Within r2SCAN + one-dimensional multiphonon theory with HSE06 coupling, Co on Ge's site in rutile GeO2 (space group P42/mnm) (net spin 2 μB at charge -1 and 3 μB at charge -2, in a metastable form at charge -1) (remark: a lower electronic state was found; other routes probably dominate; such values missed their lab check badly, and real capture can be far faster) is found to have an electron capture cross-section σn at room temperature via direct multiphonon emission, defect charge q = -1 before capture of 1.1e-23 cm².

An In atom (with a share of the trapped electrons; neighbours O at 2.13, 2.19 and 2.21 Å; nearest metal Ga at 2.80 Å; 4.32 Å from the defect) at interstitial H (charge -1; as a hydroxyl; nearest metals Ga at 2.3 Å, Zn at 2.6 Å, Ga at 2.6 Å, In at 2.8 Å and Zn at 2.9 Å) in amorphous In-Ga-Zn oxide (In:Ga:Zn = 1:4:1) was studied in r2SCAN ΔSCF (remark: not checked against measurements; a learned potential made the glass; metals trap two of the electrons, and in HSE06 such forms are almost never as stable as charge +1; includes a lasting rearrangement of the glass; without the cell's charged background, about 0.2 eV higher per unit of positive charge), where its ΔBE(In 3d) relative to the In mean in the defect-free film equals -0.60 eV.

A S–Mg defect pair (S_P–Mg_Ga) in GaP (gallium phosphide) (charge 0, atom: Mg with 3 P at 2.45 Å and 1 S at 2.47 Å, part of the defect) was studied in r2SCAN ΔSCF (remark: such values missed their lab check, which had only other elements; one k-point can split like atoms by about 0.3 eV; the frozen core may make Mg's shifts 10 to 20% too large), where its ΔEB(Mg 2p) relative to Mg_Ga (q = -1) equals 0.79 eV, its initial-state component of the Mg 2p XPS chemical shift, referenced to magnesium substituting for gallium in the -1 charge state equals 0.71 eV and its final-state component of the Mg 2p CLS (vs. Mg_Ga with q = -1) equals 0.08 eV.

Interstitial He in Pd (space group Fm-3m) (under 1 bar of He, if no compound forms) was studied in RPBE on rescaled r2SCAN geometries (remark: not checked against measurements; run without spin, though r2SCAN would give the crystal moments), where its log10 of the helium solubility (atoms per host atom) at 100 °C equals -56.5, its log10 of the helium solubility (atoms per host atom) at 400 °C equals -33.5 and its log10 of the helium solubility (atoms per host atom) at 800 °C equals -22.7.